Simulation summary

MnGaAl3 in Imma (+1.5% biaxial strain in the (001) plane) was studied in DFT-PBEsol, where its distance from Al to its farthest first-shell neighbor equals 3.141 Å and its relative change in the (001) interplanar spacing equals -0.557 %.

Within DFT (r2SCAN), orthorhombic Al2YLaO6 in Imm2, no. 44 (+1.6% uniaxial strain parallel to [100]) is found to have a distance from Al to its farthest first-shell neighbor of 1.916 Å and a mean strain normal to the load axis of -0.328 %.

Within HSE06+D3, triclinic C6H6AlIO2 in P-1, no. 2 (under 1 GPa pressure) is found to have a distance from Al to its farthest first-shell neighbor of 1.713 Å and a volume strain εV of -7.442 %.

Within hybrid DFT (HSE06), monoclinic Al2Ag2S3Te in C2, no. 5 (+0.8% uniaxial strain parallel to [001]) is found to have a distance from Al to its farthest first-shell neighbor of 2.270 Å and a mean strain normal to the load axis of -0.314 %.

Within DFT (r2SCAN), orthorhombic Al4GaY2Si in Amm2, no. 38 is found to have a distance from Al to its farthest first-shell neighbor of 3.400 Å.

Within DFT (r2SCAN), orthorhombic AlPt2 in Pnma, no. 62 ((100)-plane biaxial strain: +0.5%) is found to have a distance from Al to its farthest first-shell neighbor of 2.918 Å and a relative change in the (100) interplanar spacing of -0.498 %.

monoclinic BiAlO3 in C2/m, no. 12 ((001)-plane biaxial strain: -2%) was studied in DFT (r2SCAN), where its distance from Al to its farthest first-shell neighbor equals 1.938 Å and its relative change in the (001) interplanar spacing equals 2.270 %.

Within DFT-PBEsol, orthorhombic aluminum niobate in P21212, no. 18 ((100)-plane biaxial strain: +0.5%) is found to have a distance from Al to its farthest first-shell neighbor of 1.993 Å and a relative change in the (100) interplanar spacing of -0.524 %.

manganese aluminum boride MAB phase ((100)-plane biaxial strain: -2.4%) was studied in DFT-PBEsol, where its distance from Al to its farthest first-shell neighbor equals 2.210 Å and its relative change in the (100) interplanar spacing equals 1.528 %.

orthorhombic In3AlRh2Cu2Fe4Hf4 in Fmm2, no. 42 was studied in DFT-PBEsol, where its distance from Al to its farthest first-shell neighbor equals 2.634 Å.

monoclinic AlGa7N8 in Cm, no. 8 (under 8 GPa pressure) was studied in DFT (r2SCAN), where its distance from Al to its farthest first-shell neighbor equals 1.883 Å and its volume strain εV equals -3.658 %.

CuAl6 in C2/m (at 15 GPa) was studied in DFT (r2SCAN), where its distance from Al to its farthest first-shell neighbor equals 2.725 Å and its volume strain εV equals -11.05 %.